Calculated properties

A Mo atom (bonded to 5 S at 2.37 to 2.40 Å; 2.3 Å from the defect's centre; 3.0 Å into the monolayer MoS2 from the other interface) at an S vacancy (charge -2; spin moment 2 μB; 1.5 Å into the monolayer MoS2 from the interface) in a stack of amorphous HfO2 on monolayer MoS2 was studied in PBEsol ΔSCF on HSE06+D3(BJ) geometries (remark: atoms' shifts narrowly missed their lab check; one small model of the interface), where its initial-state part of the Mo 3d shift (relative to the mean line inside the monolayer MoS2 without the defect) equals -1.26 eV and its final-state (screening) part of the Mo 3d shift (relative to the mean line inside the monolayer MoS2 without the defect) equals -0.04 eV.